Simulation summary

RuW3Ni2Cu2Al8 [Fmmm] was studied in r2SCAN, where its lattice constant a equals 6.443 Å, its lattice constant b equals 11.48 Å, its lattice constant c equals 11.78 Å, its density equals 8.482 g/cm³ and its mean distance to the nearest neighbour equals 2.518 Å. Within PBEsol, MgNi2Si3 [I4/mmm] is found to have a density of states within about 0.4 eV of the Fermi level of 0.486 states/eV per atom. BaRuO3 [P63mc] (+3% equibiaxial strain in (10-10), other strain components zero) was studied in r2SCAN, where its mean distance to the nearest neighbour equals 2.149 Å, its shortest distance from O to its first shell of neighbours equals 1.998 Å and its longest distance from O to its first shell of neighbours equals 2.028 Å. MnFe4Pt3 [Pmm2] was studied in TASK (remark: not the ground state), where its net magnetic moment equals 2.18 μB per atom. Within HSE06+D3, Bi3SbSeTe5 [R3m] (1 GPa) is found to have a volume of 31.9 Å³ per atom. Within r2SCAN, CaAu3Ni2 [P6/mmm] (on the lattice of BaAu3Ni2) is found to have an elastic Debye temperature of 217.4 K. Within PBEsol, Ga4AlBP6 [P3m1] is found to have a mean electron effective mass of 0.24 electron masses. Pd9CuSn2 [P4/mmm] (uniaxially strained by -1% along [110]) was studied in PBEsol, where its volume equals 15.1 Å³ per atom. Within PBEsol, BaSe2Mo2O11 [Cmc21] is found to have a mean electron effective mass of 2.05 electron masses. Within PBEsol, Mg5Ni6Al [Immm] is found to have a density of states within about 0.4 eV of the Fermi level of 0.516 states/eV per atom. CBr2O4 [Pna21] was studied in r2SCAN+rVV10, where its volume equals 16.0 Å³ per atom. NbMo2S3Se3 [P3m1] (+0.5% uniaxial strain along [1-100]) was studied in r2SCAN+D3(BJ), where its volume equals 19.6 Å³ per atom.